First-principles data

TaRu₅Si₄ (P4/mmm, tetragonal)
functional: MACE-MPA-0 (machine-learned potential)
atomic volume: 13.3 Å³ per atom

ScPO₃ (R3m, rhombohedral)
functional: rSCAN
atomic volume: 14.1 Å³ per atom